DFT results

Crystal, Case, Theory, Remark, Valence band maximum below the vacuum level [eV]
Ge₂SiP₃, "two-dimensional structure, +1.5% in-plane biaxial strain", PBE, -, 5.69
Sb₃GaSe₂Te₄, two-dimensional structure, PBEsol, -, 4.95
WMoSe₄, "two-dimensional structure, +1% in-plane biaxial strain", HSE03, -, 5.54
Sn₂PNCl₂, two-dimensional structure, r²SCAN+SOC, doubtful, 5.96
tungsten(IV) selenide (WSe₂), "two-dimensional structure, +1% in-plane biaxial strain", HSE03, -, 5.46
GeBiGaSe₄, "two-dimensional structure, in the GeBiSbSe₄ lattice", HSE06@PBE, -, 5.90
HfPtS₂Se₂, two-dimensional structure, HSE03, -, 5.85
SnZr₂S₆, two-dimensional structure, HSE06@PBE, -, 7.23
WMoO₆, "two-dimensional structure, uniaxial strain of +1% in the sheet plane, transverse to the shortest primitive vector", PBE, doubtful, 8.82
Mo₃S₄Se₂, two-dimensional structure, PBE, doubtful, 6.01
SnSb₂Te₄, two-dimensional structure, PBE, -, 4.95
Sb2Te3, "sheet, +0.8% uniaxial strain along a shortest lattice vector", HSE06@PBE, -, 5.22
Bi₂Te₂Se, two-dimensional structure, LDA, -, 5.52
CaH₂O₂, "two-dimensional structure, -1.5% in-plane biaxial strain", r2SCAN, -, 5.19
molybdic anhydride (MoO₃), "two-dimensional structure, +2.25% in-plane biaxial strain", HSE06@PBE, -, 9.73
platinum disulphide (PtS₂), two-dimensional structure, HSE06, -, 7.04